DFT results

With r²SCAN, we obtain for an O atom (bonded to 1 In, 1 Ga and 1 Zn; 3.26 Å from the defect) at an O vacancy (charge 0; the missing O was bonded to 4 In; nearest metals In at 1.7 Å, In at 2.1 Å, In at 2.2 Å, In at 2.4 Å and Ga at 3.4 Å) in amorphous indium gallium zinc oxide with an atomic ratio of In:Ga:Zn = 3:1:2 (remark: not checked against measurements; a learned potential made the glass; includes a lasting rearrangement of the glass; with the core hole its sign may differ) an O 1s binding energy shift in the initial-state approximation, relative to the O mean in the pristine film of -0.03 eV and an initial-state oxygen 1s core-electron binding energy minus that of the same atom without the defect of 0.12 eV.
Calculations on a Zn atom (bonded to 4 O; 3.18 Å from the defect) at interstitial H (charge -1; as H on metal; nearest metals Ga at 1.5 Å, Ga at 2.5 Å, Ga at 2.6 Å, Zn at 3.2 Å and Ga at 3.4 Å) in amorphous InGaZnO4 of low density (5.53 g/cm³) with HSE06 on r²SCAN geometries (remark: such values missed their lab check; a learned potential made the glass; usually not the lowest form at this charge; includes a lasting rearrangement of the glass; the sign means little, as η is near 1) yield a ⁶⁷Zn quadrupole coupling C_Q (eQV_zz/h) of -14.5 MHz.
With GGA-PBEsol, we obtain for a 3-atom W cluster on bare θ-TaN(0001), ending in Ta (lowest form found, unreacted with the surface) (remark: the same calculation in r2SCAN+rVV10 missed its lab check) an energy gain per atom on clustering of isolated adatoms (positive if clustering is favorable) of 0.59 eV, an adatom detachment energy (one atom, final state an isolated adatom) of 0.76 eV, a formation energy per atom with respect to bulk metal of 1.38 eV and a binding energy per atom relative to free atoms (positive = bound) of 7.76 eV.
With rev-vdW-DF2//r²SCAN+rVV10, we obtain for the etch step (*N)2(*NH)SiF + CH2F2(g) → (*N)2SiF2 + *NH(CH2F) (CH2F2 breaking the Si-N back bond (to *NH)) on β-phase Si$_{3}$N$_{4}$(0001) with mixed surface termination, 6.0 NH$_{2}$ plus 6.0 NH per nm² (1.50 nm² cell) (remark: not checked against measurements; other bonds change too) a reaction energy from the separated reactants to the product of 1.79 eV and a reaction energy relative to the separated reactants, at the most favorable site found of 1.92 eV.
With transition-state theory on rev-vdW-DF2//r²SCAN+rVV10, we obtain for the reaction [C4H9O3P]H* + MoCl5 → [C4H9O3P]MoCl4* + HCl at a full inhibitor layer of butylphosphonic acid (bound by BuPO3H2 → PC4H10O3* + ½ H2; 5.9 per nm²), less one molecule per cell, on clean Mo(110) surface (1.54 nm² cell, gas at 10 Pa) (remark: not checked against measurements; each molecule is taken to wait as the bound ion; from a constrained structure, not a true saddle; the adsorbed precursor is ionized, so this holds only at about one per cell; the reference layer relaxed to a lower form; with estimated vibrations) a decadic logarithm of the rate coefficient in s⁻¹ for reaction out of the adsorbed state at 400 °C of -9.2.
Calculations on the reaction Si-H* + Hf(MeCp)2Me(OMe) → Si-Me* + HfH(MeCp)2(OMe) (Hf(MeCp)2Me(OMe) = methoxo(methyl)bis(methylcyclopentadienyl)hafnium) on H-passivated Si(100)-2×1 with each dimer atom bonded to one H (1.18 nm² cell) with HSE06-D3(BJ)//r²SCAN+rVV10 (remark: r2SCAN+rVV10 missed its lab check on barriers) yield a reaction barrier from the adsorbed state of 1.34 eV and an apparent activation energy relative to the separated reactants of 0.49 eV.
Calculations on P substituting for Ir at the Σ3 (111)[1-10] symmetric tilt grain boundary in CsCl-type IrAl (most stable site, one solute atom per 0.62 nm²) with r²SCAN yield a distance from the P solute to the nearest Ir atom of 2.25 angstrom, a distance from the P solute to the nearest Al atom of 2.66 angstrom, a QTAIM charge of the P solute of -1.04 e and a Voronoi cell volume of the P solute of 15.6 Å³.
With ωB97M-V//ωB97X-D3(BJ), we obtain for gaseous Bi(OtBu) (name: (tert-butoxo)bismuth) (remark: the singlet is spin-contaminated, so the true gap is probably about twice this) an E(singlet) − E(triplet) of 0.22 eV.
With optB88-vdW//rev-vdW-DF2, we obtain for the reaction Ru(CH2CHCHCH2)(PhEt)(g) + 13/2 HCHO(g) → Ru(s) + 6 C2H2(g) + 13/2 CO(g) + 17/2 H2(g) (PhEt: ethylbenzene) (remark: this method missed its lab check, putting depositions too far uphill) a ΔE$_{elec}$ of reaction of 15.95 eV, a reaction free energy at 200 °C with each gas at 1 bar of 4.71 eV, a reaction free energy at 300 °C with each gas at 1 bar of 2.79 eV and a reaction free energy at 400 °C with each gas at 1 bar of 0.86 eV.
Calculations on Ru substitutional at the Pt site of freestanding single-layer 1T-PtS$_{2}$ with dielectric-dependent range-separated hybrid r²SCAN (remark: the defect holds the carrier little better than the perfect sheet does; such values missed their lab check) yield a (−/2−) charge transition level above the VBM of 3.28 eV, a (−/2−) charge transition level below the CBM of -0.12 eV and a CTL (-1/-2) w.r.t. vacuum of -3.98 eV.
Calculations on a slab model of the orthorhombic Pca21 ZrO$_{2}$ (001) surface (free-standing, 6 cation layers) (polar axis c, with 2 NH3 taken up on each face per 27 Å² cell, faces named by its polarization as cut) with r²SCAN+rVV10 (remark: not checked against measurements; the film left that phase as it relaxed, and what it became depends on the search; rough, as the bare film leaves this phase) yield an integral adsorption energy per NH$_{3}$, starting from the uncovered film (negative for exothermic uptake) of -1.030 eV.
Calculations on an isolated F atom on a freestanding graphene monolayer with a single C vacancy defect (at the transition state for passing through) with HSE06-D3(BJ) on r²SCAN+rVV10 geometries yield a total m$_{spin}$ of 1 μB.
Calculations on Ru adatom on free-standing single-layer 1H-MoS$_{2}$ under 2% biaxial tensile strain, with one S vacancy in the top face and one in the bottom face as close as possible with rev-vdW-DF2 on r²SCAN+rVV10 geometries (remark: the same calculation in r2SCAN+rVV10 missed its lab check) yield an E$_{b}$ at the lowest-energy site, relative to the free atom (positive = bound) of 5.10 eV, a saddle-point energy for permeation relative to the free atom of -3.82 eV, an energy at the most stable site relative to an adatom on the pristine sheet of -1.81 eV and a ΔE$_{TS}$ for passing through the sheet (ref. adatom on pristine sheet) of -0.53 eV.
With rev-vdW-DF2, we obtain for zirconium atom replacing tungsten in a free-standing 2H-WTe$_{2}$ monolayer (remark: not checked against measurements) a defect formation energy in the neutral charge state, with chemical potentials set by hcp Zr and bcc W of -1.48 eV.
Calculations on the gas-phase reaction Al(CH3CH(CH3)O)(CH3)2 + SiH(OSiH3)3 → AlH(CH3CH(CH3)O)(CH3) + Si(CH3)(OSiH3)3 (second reactant: a molecular model of a hydride; surface modeled: silica) with ωB97X-D3(BJ) yield an interatomic distance R(Al-H) of the newly created bond in the first product of 1.59 angstrom, a Mayer bond index for the Al-H bond formed in the first product of 0.96, a Hirshfeld atomic charge of aluminum in product 1 of 0.58 e, a new Si–C bond length in the second product of 1.84 angstrom, a MBO(Si–C) for the new bond in the second product of 1.22 and a q$_{Hirshfeld}$(Si) at the reaction site in the second product of 0.57 e.
Calculations on normal Si-Si bond near the interface between Si(001) and Si$_{4}$O$_{5}$N$_{2}$ (1.0 Å into the Si from interface 1, total charge 0, reaction: Si-Si + H2O → Si-OH + H-Si) with r²SCAN + transition-state theory with a kT/h prefactor (remark: one path at one site in one model; not checked against measurements) yield a log10(k$_{forward}$ [s⁻¹]), ZPE included, at 125 °C of -11.1, a log10(k$_{forward}$ [s⁻¹]), ZPE included, at 400 °C of -1.1, a common logarithm of the zero-point-corrected back-reaction rate in s⁻¹ at 125 °C of -9.5 and a common logarithm of the zero-point-corrected back-reaction rate in s⁻¹ at 400 °C of -0.1.
With ωB97M-V/SMD//B3LYP-D4 with no outer waters, we obtain for the aqueous species Zn(C$_{2}$H$_{3}$N$_{4}$)(H$_{2}$O)$_{5}$⁺ (octahedral, singlet, ligand bound by 1 ring N; ligand, in any protonation state: 3-amino-1,2,4-triazole) an E$_{HOMO}$ of -9.155 eV, an energy of the lowest unoccupied molecular orbital (which may be diffuse) of 0.432 eV, a gas-to-solution transfer energy (continuum solvent model) of -345.1 kJ/mol and a μ (center-of-mass origin) of 14.26 D.
Calculations on a Si dangling bond (backed by two N and one O) with added H near the interface of SiO2 on Si3N4 (0.7 Å into the amorphous Si3N4 from interface 2) with HISS (remark: one site in one model; a lower structure may be missing; not checked against measurements) yield a reaction energy for defect passivation using H$_{2}$ molecules as source or sink of atoms, Fermi level at the middle of the amorphous Si$_{3}$N$_{4}$ band gap (exothermic negative) of -1.85 eV.
Calculations on the gas-phase reaction Al(CH3CH(CH2)CH3)2(MeCp) → Al(MeCp) + CH3CH(CH3)CH2CH2CH(CH3)CH3 with RPBE//PBE0-D3(BJ) (remark: not checked against measurements) yield a 298 K enthalpy of reaction of -11.0 kJ/mol.
Calculations on an O atom (bonded to 2 In and 1 Ga at 1.80 to 2.19 Å) in amorphous indium gallium zinc oxide with an atomic ratio of In:Ga:Zn = 2:1:1 (defect-free, quenched sample 7) with LAK on r²SCAN geometries (remark: such values missed their lab check; a learned potential made the glass) yield a ¹⁷O QCC (C_Q) of 5.30 MHz.
Calculations on the gas-phase reaction AlH2(NHtBu) → AlH + tBuNH2 with PBE0-D3(BJ) (remark: not checked against measurements) yield a molar enthalpy of reaction, Δ_rH_m, at 298 K of 212.4 kJ/mol and an entropy change of the reaction at 298 K and 1 bar of 142 J/(mol K).
With ωB97M-V//ωB97X-D3(BJ), we obtain for the gas-phase dissociative electron attachment e⁻ + c-C4F6 → C4F5⁻ (SMILES F[C]1C(F)=C(F)C1(F)F) + F (parent molecule: hexafluorocyclobutene) (remark: not checked against measurements) a 0 K thermochemical limit for the reaction of 2.89 eV.
Calculations on an O vacancy near the monoclinic-HfO$_{2}$(001)/amorphous-SiO$_{2}$ interface (0.8 Å into the monoclinic HfO2 from interface 2, total charge +1, reaction: H in the O vacancy → the vacancy + H on a nearby anion) with r²SCAN (remark: one path at one site in one model; not checked against measurements) yield a ΔE‡ (forward) of 2.38 eV, an E$_{a}$,rev of 0.30 eV and a reaction energy (negative = exothermic) of 2.08 eV.
With PBEsol ΔSCF on HSE06 geometries, we obtain for an As atom (bonded to 2 Ga at 2.49 Å and 2 In at 2.62 Å; 9.1 Å into the In0.5Ga0.5As from the interface) in a stack of In$_{0.5}$Ga$_{0.5}$As(110) with an overlayer of Al$_{2}$O$_{3}$ (remark: atoms' shifts narrowly missed their lab check; one small model of the interface; the alloy is an ordered stand-in) a ΔE$_{B}$(As 3d) referenced to the average line position inside the In$_{0.5}$Ga$_{0.5}$As of 0.01 eV, an initial-state As 3d CLS (vs. In$_{0.5}$Ga$_{0.5}$As interior average) of 0.01 eV and a final-state screening component of the As 3d XPS shift from the mean line in the bulk-like region of the In$_{0.5}$Ga$_{0.5}$As of 0.00 eV.
With scalar-relativistic r²SCAN, we obtain for an isolated Ni⁰–La⁰ atom pair (lowest electronic state found, classical scattering by the repulsive part of the potential, La striking Ni at rest, by laboratory energy) (remark: not checked against measurements) a nuclear stopping cross-section S$_{n}$(E) at E = 337 eV of 569 eV Å², a nuclear stopping cross-section S$_{n}$(E) at E = 1010 eV of 1130 eV Å², a nuclear stopping cross-section S$_{n}$(E) at E = 3367 eV of 2180 eV Å² and a nuclear stopping cross-section S$_{n}$(E) at E = 10100 eV of 3500 eV Å².
Calculations on Ni interstitial within a freestanding 2H-MoSe$_{2}$ monolayer with HSE yield a ground-state charge for electron chemical potential at midgap of 0.00 e, a stable charge state, max. of 0.00 e and a most negative stable charge state of -1 e.
Calculations on an In atom (bonded to 5 O at 1.99 to 2.23 Å) in a-InZnO (In:Zn = 1:1) (defect-free, quenched sample 1) with r²SCAN with semicore states (remark: such values missed their lab check, which had only other elements; a learned potential made the glass) yield a ¹¹⁵In quadrupolar coupling constant C_Q of -278 MHz.
With PBE0-D3(BJ) on r²SCAN+rVV10 geometries, we obtain for the reaction C=C + H2O → C(OH)-CH of one molecule with one C=C bond in a-C:H with a hydrogen content of 36 at.% (simulation cell C$_{96}$H$_{54}$) (at one 1.33 Å bond picked as typical, with the attacked C bonded to 3 C, and the double bond's other C to 3 C at angles of 108° and 125° to the bond) (remark: the glass is a bond-switching model; the highest of 2 saddles) a calculated Γ-point band gap of the cell at the transition state of 3.13 eV.
With PW6B95-D3(BJ)//ωB97X-D3(BJ), we obtain for the formation of [RhH(SiHCl$_{2}$)(acac)(CO)] by gas-phase oxidative addition of SiH$_{2}$Cl$_{2}$ to [Rh(acac)(CO)] (acac: acetylacetonate) (remark: the same calculation in ωB97M-V missed its lab check on transition metals' reaction enthalpies) a H(products) − H(reactants) at 298 K of -172.0 kJ/mol.
With optB88-vdW//rev-vdW-DF2, we obtain for CH$_{3}$OH on Ni(111) (remark: the same calculation in rev-vdW-DF2 missed its lab check on binding energies) a Gibbs adsorption energy within the harmonic approximation at 200 °C and 10 Pa of 0.53 eV, a Gibbs adsorption energy within the harmonic approximation at 300 °C and 10 Pa of 0.76 eV and a Gibbs adsorption energy within the harmonic approximation at 400 °C and 10 Pa of 0.99 eV.
With r²SCAN+rVV10, we obtain for the ZrCl$_{4}$ adsorption complex on clean Ir(111) (coverage 0.98 per nm², intact) (remark: this method missed its lab check) an adsorption energy, defined as E(adsorbate/surface) − E(surface) − E(free adsorbate) of -2.41 eV.
Calculations on one excess Cu atom in methyl-terminated silicate glass (SiCOH) having 2 methyl groups per 3 Si atoms (charge 0, mean over cells) with r²SCAN+rVV10 on r²SCAN geometries (remark: not checked against measurements; the glass is a bond-switching model; charge or spin leaves the guest in some cells; a lower path may be missing) yield an energy barrier to migrate 10 Å from the most stable site of 1.18 eV.